Simulation summary

* Ti–N bond scission in TiF3-NHTi(OH)3 (oxidized Ti nitride surface cluster) by aqueous H2O2 with retention of the O–O bond, 3 further explicit waters, etchant at 1 mol/L, a path on which the metal first binds the new group: LC-ωPBE-D3(BJ)/SMD//B3LYP-D4 (remark: this method missed its lab check; includes the metal's uptake of water; the metal may hold too few waters; forms with a further bridge, which can be much lower, were left out) ΔGRC relative to isolated reactants (T = 25 °C) -75.6 kJ/mol, ΔG_TS1 relative to the sum of the isolated reactants (Ti–O bond making, T = 25 °C) -49.4 kJ/mol, ΔG(INT1) at 25 °C relative to separated reactants (scissile bond intact, incoming non-water ligand coordinated to the metal) -69.8 kJ/mol, ΔG of TS2 vs. separated reactants (H transfer, 25 °C) -65.8 kJ/mol, ΔG(separated reactants → Int2) at 25 °C, with the bond still intact and a new ligand other than water on the metal -85.6 kJ/mol, Gibbs free energy change at 25 °C from the isolated reactants to the third transition state (transfer of hydrogen) -84.0 kJ/mol
* the aqueous cleavage of the Ge-O bond of Ge(OH)3-OSiH3 (a cluster model of SiGe's oxide) by H3PO4, 2 further explicit waters, etchant at 1 mol/L, associative path: r2SCAN-D4/SMD//B3LYP-D4 (remark: this method missed its lab check) ΔGRC relative to isolated reactants (T = 25 °C) 12.7 kJ/mol, ΔG_TS1 relative to the sum of the isolated reactants (Ge–O bond making, T = 25 °C) 16.7 kJ/mol, ΔG of the first intermediate (adduct) vs. separated reactants at 25 °C 1.6 kJ/mol, free energy of intermediate 2 (an adduct) with respect to the isolated reactants at 25 °C 30.3 kJ/mol, free energy at 25 °C of the third activated complex (cleavage of the Ge-O bond) with the separated reactants taken as zero 35.6 kJ/mol, Gibbs free energy change from the separated reactants to the product complex at 25 °C 9.6 kJ/mol
* reaction of the SiCN model cluster Si(CH3)(NH2)2-NHSiH3 with two molecules of HF in water that breaks the Si–N bond, 3 further explicit waters, etchant at 1 mol/L, its parts already together, associative path: PBE0-D3(BJ)/SMD//B3LYP-D4 (remark: this method missed its lab check) ΔGRC relative to isolated reactants (T = 25 °C) -10.1 kJ/mol, ΔG of the first intermediate (adduct) vs. separated reactants at 25 °C -37.8 kJ/mol, free energy of intermediate 2 (an adduct) with respect to the isolated reactants at 25 °C -67.8 kJ/mol, ΔG(isolated reactants → TS3) at 25 °C with the Si-F bond forming in TS3 -41.5 kJ/mol, Int3 adduct free energy vs. free reactants (25 °C) -73.2 kJ/mol, Gibbs free energy of the fourth transition state (H transfer) relative to the separated reactants at 25 °C -50.8 kJ/mol
* rupture of the Si–N linkage of the Si(NH2)2-NH moiety in a ring-shaped silicon nitride model cluster, Si(NH2)2NH(SiH2NH)3, by H3PO4 in water, 3 further explicit waters, etchant at 1 mol/L, associative path: ωB97M-V/C-PCM//B3LYP-D4 (remark: this method missed its lab check) ΔGRC relative to isolated reactants (T = 25 °C) -6.6 kJ/mol, ΔG_TS1 relative to the sum of the isolated reactants (Si–O bond making, T = 25 °C) 30.6 kJ/mol, ΔG of the first intermediate (adduct) vs. separated reactants at 25 °C -24.4 kJ/mol, ΔG of TS2 vs. separated reactants (H transfer, 25 °C) -21.1 kJ/mol, free energy of intermediate 2 (an adduct) with respect to the isolated reactants at 25 °C -25.4 kJ/mol, free energy at 25 °C of the third activated complex (cleavage of the Si-N bond) with the separated reactants taken as zero -8.1 kJ/mol
* H2F3⁻-mediated Si–N bond breaking in the Si(NH2)F2-N(SiH3)2 cluster model of silicon nitride in water, 3 further explicit waters, etchant at 1 mol/L, associative path: ωB97M-V/SMD//B3LYP-D4 (remark: this method missed its lab check) ΔGRC relative to isolated reactants (T = 25 °C) 31.1 kJ/mol, ΔG_TS1 referenced to the separate reactants (Si–F bond making and H transfer, T = 25 °C) 34.9 kJ/mol, ΔG of the first intermediate (adduct) vs. separated reactants at 25 °C -5.3 kJ/mol, free energy of intermediate 2 (an adduct) with respect to the isolated reactants at 25 °C -35.5 kJ/mol, TS3 free energy relative to the reactants at infinite separation (Si-F bond-forming step with H transfer, T = 25 °C) -23.5 kJ/mol, Int3 adduct free energy vs. free reactants (25 °C) -76.4 kJ/mol
* aq. HO2⁻ oxidation of Si(SiH3)F2-SiH3 (Si-Si bond, Si cluster model), 2 further explicit waters, etchant at 1 mol/L, multistep oxidation: LC-ωPBE-D3(BJ)/SMD//B3LYP-D4 (remark: this method missed its lab check) ΔGRC relative to isolated reactants (T = 25 °C) 26.6 kJ/mol, ΔG of the adduct intermediate with respect to the separate reactants at 25 °C -36.1 kJ/mol, relative Gibbs energy of TS2 at 25 °C (forming Si-O, breaking Si-Si and O-O, transferring H, separated reactants = 0) 4.6 kJ/mol, Gibbs free energy change from the separated reactants to the product complex at 25 °C -580.1 kJ/mol
* the aqueous cleavage of the Si-Si bond of SiHF-Si on an edge of a ten-atom cage cut from silicon and capped with H, as on a (100) face (a cluster model of silicon) by water (helped by H3PO4), 3 further explicit waters, etchant at 1 mol/L, associative path: PBE0-D3(BJ)/SMD//B3LYP-D4 (remark: this method missed its lab check) ΔGRC relative to isolated reactants (T = 25 °C) 28.2 kJ/mol, ΔG_TS1 referenced to the separate reactants (Si–O bond making and H transfer, T = 25 °C) 78.0 kJ/mol, ΔG of the first intermediate (adduct) vs. separated reactants at 25 °C 57.2 kJ/mol, Gibbs free energy of TS2 (Si–Si bond cleavage) relative to the separated reactants at 25 °C 83.8 kJ/mol, relative Gibbs energy ΔG of INT2 (bond cleaved, incoming group bound to the central atom, 25 °C, separated reactants as zero) 77.6 kJ/mol, relative free energy of TS3 (3 H transfers, 25 °C, isolated reactants = 0) 85.3 kJ/mol
* hydrolysis of the Si–N bond in the SiCN cluster model SiF3-NHCH3 by H2O in aqueous solution, 3 further explicit waters, in pure water, associative path: r2SCAN-D4/SMD//B3LYP-D4 (remark: this method missed its lab check) ΔGRC relative to isolated reactants (T = 25 °C) 22.2 kJ/mol, ΔG of the first intermediate (adduct) vs. separated reactants at 25 °C 4.4 kJ/mol, free energy of intermediate 2 (an adduct) with respect to the isolated reactants at 25 °C 4.5 kJ/mol, Int3 adduct free energy vs. free reactants (25 °C) -61.8 kJ/mol, Gibbs free energy change at 25 °C on going from the separated reactants to transition state 4 (breaking of the Si-N bond) -16.0 kJ/mol, Gibbs free energy change from the separated reactants to the product complex at 25 °C -100.2 kJ/mol
* Sn–O bond cleavage in Sn(OH)F2-OSn(OH)3 (a cluster model of SnO2) by HCl in aqueous solution, 3 further explicit waters, etchant at 1 mol/L, its parts already together, a path on which the metal first binds the new group: PBE0-D3(BJ)/SMD//B3LYP-D4 (remark: this method missed its lab check; includes the metal's uptake of water; the metal may hold too few waters; forms with a further bridge, which can be much lower, were left out) ΔGRC relative to isolated reactants (T = 25 °C) -105.6 kJ/mol, ΔG_TS1 relative to the sum of the isolated reactants (Sn–Cl bond making, T = 25 °C) -80.1 kJ/mol, Gibbs free energy change from the separated reactants to the bond-intact intermediate bearing a new non-water ligand on the metal center at 25 °C -159.2 kJ/mol, Gibbs free energy of TS2 (Sn–O bond cleavage) relative to the separated reactants at 25 °C -103.4 kJ/mol, Gibbs free energy change from the separated reactants to the product complex at 25 °C -130.9 kJ/mol
* aqueous SiF3-C(SiH3)3 + HF reaction (Si-C cleavage, SiC or SiCO cluster model), 3 further explicit waters, etchant at 1 mol/L, associative path: PBE0-D3(BJ)/SMD//B3LYP-D4 (remark: this method missed its lab check) ΔGRC relative to isolated reactants (T = 25 °C) 28.0 kJ/mol, ΔG_TS1 referenced to the separate reactants (Si–F bond making and H transfer, T = 25 °C) 39.4 kJ/mol, ΔG of the adduct intermediate with respect to the separate reactants at 25 °C 14.1 kJ/mol, ΔG of TS2 vs. separated reactants (Si–C cleavage + H transfer, 25 °C) 133.4 kJ/mol, Gibbs free energy change from the separated reactants to the product complex at 25 °C -54.6 kJ/mol
* Ti–O cleavage reaction Ti(OSiH3)2(OH)–OSiH3 + HF + H3O⁺ in water (titanium silicate cluster model), 3 further explicit waters, etchant at 1 mol/L, its parts already together, a path on which the metal first binds the new group: ωB97M-V/C-PCM//B3LYP-D4 (remark: this method missed its lab check; includes the metal's uptake of water; the metal may hold too few waters; forms with a further bridge, which can be much lower, were left out) ΔGRC relative to isolated reactants (T = 25 °C) -14.4 kJ/mol, ΔG_TS1 referenced to the separate reactants (Ti–F bond making and H transfer, T = 25 °C) 6.6 kJ/mol, ΔG(INT1) at 25 °C relative to separated reactants (scissile bond intact, incoming non-water ligand coordinated to the metal) -16.0 kJ/mol, ΔG(separated reactants → Int2) at 25 °C, with the bond still intact and a new ligand other than water on the metal -36.5 kJ/mol, free energy at 25 °C of the third activated complex (cleavage of the Ti-O bond) with the separated reactants taken as zero 0.7 kJ/mol, Gibbs free energy change from the separated reactants to the product complex at 25 °C -43.2 kJ/mol
* aqueous reaction Zn(OH)(H2O)2-OGa(OH)2(H2O) + H3PO4 (Zn-O scission, cluster model of In, Ga, Zn or Sn oxide, e.g. IGZO, ITO), 3 further explicit waters, etchant at 1 mol/L, a path on which the metal first binds the new group: ωB97M-V/SMD//B3LYP-D4 (remark: this method missed its lab check; includes the metal's uptake of water; the metal may hold too few waters; forms with a further bridge, which can be much lower, were left out) ΔGRC relative to isolated reactants (T = 25 °C) -57.9 kJ/mol, ΔG_TS1 relative to the sum of the isolated reactants (Zn–O bond making, T = 25 °C) -44.6 kJ/mol, Gibbs free energy change from the separated reactants to the bond-intact intermediate bearing a new non-water ligand on the metal center at 25 °C -77.9 kJ/mol, Gibbs free energy change from the separated reactants to the product complex at 25 °C -67.4 kJ/mol
* Sn–O bond cleavage in SnF3-OSn(OH)3 (a cluster model of SnO2) by H2O2 in aqueous solution with the reagent's O–O bond left intact, 3 further explicit waters, etchant at 1 mol/L, a path on which the metal first binds the new group: ωB97M-V/SMD//B3LYP-D4 (remark: this method missed its lab check; includes the metal's uptake of water; the metal may hold too few waters; forms with a further bridge, which can be much lower, were left out) ΔGRC relative to isolated reactants (T = 25 °C) -138.0 kJ/mol, ΔG_TS1 relative to the sum of the isolated reactants (Sn–O bond making, T = 25 °C) -102.7 kJ/mol, ΔG(INT1) at 25 °C relative to separated reactants (scissile bond intact, incoming non-water ligand coordinated to the metal) -124.2 kJ/mol, Gibbs free energy of TS2 (2 H transfers) relative to the separated reactants at 25 °C -92.9 kJ/mol, ΔG(separated reactants → Int2) at 25 °C, with the bond still intact and a new ligand other than water on the metal -150.0 kJ/mol, free energy at 25 °C of the third activated complex (cleavage of the Sn-O bond) with the separated reactants taken as zero -93.7 kJ/mol
* water-only wet etch step on an oxidized Sn nitride surface (cluster SnF3-NHSn(OH)3, Sn-N bond hydrolyzed), 3 further explicit waters, in pure water, hydrolysis: ωB97M-V/SMD//B3LYP-D4 (remark: this method missed its lab check; includes the metal's uptake of water; the metal may hold too few waters; forms with a further bridge, which can be much lower, were left out) ΔGRC relative to isolated reactants (T = 25 °C) -180.7 kJ/mol, ΔG(separated reactants → TS) at 25 °C for Sn–N rupture -96.6 kJ/mol, Gibbs free energy change from the separated reactants to the product complex at 25 °C -179.5 kJ/mol
* HF2⁻-induced cleavage of the Si-C bond of Si(OH)3-CH2F in water (cluster model of an as-deposited or plasma-treated low-k film), 3 further explicit waters, etchant at 1 mol/L, associative path: ωB97M-V/C-PCM//B3LYP-D4 (remark: this method missed its lab check) ΔGRC relative to isolated reactants (T = 25 °C) 5.7 kJ/mol, ΔG_TS1 referenced to the separate reactants (Si–F bond making and H transfer, T = 25 °C) 39.9 kJ/mol, ΔG of the adduct intermediate with respect to the separate reactants at 25 °C 29.0 kJ/mol, ΔG of TS2 vs. separated reactants (Si–C cleavage + H transfer, 25 °C) 136.7 kJ/mol, Gibbs free energy change from the separated reactants to the product complex at 25 °C -111.1 kJ/mol
* the aqueous oxidation of the Si-Si bond of SiH2(OH)-SiH3 (a cluster model of silicon) by H2O2 with NH3, 3 further explicit waters, etchant at 1 mol/L, its parts already together, multistep oxidation: PBE0-D3(BJ)/SMD//B3LYP-D4 (remark: this method missed its lab check) ΔGRC relative to isolated reactants (T = 25 °C) 9.8 kJ/mol, ΔG_TS1 referenced to the separate reactants (Si–O bond making and H transfer, T = 25 °C) 36.5 kJ/mol, ΔG of the adduct intermediate with respect to the separate reactants at 25 °C 34.7 kJ/mol, relative Gibbs energy of TS2 at 25 °C (forming Si-O, breaking Si-Si and O-O, transferring H, separated reactants = 0) 44.8 kJ/mol, Gibbs free energy change from the separated reactants to the product complex at 25 °C -499.5 kJ/mol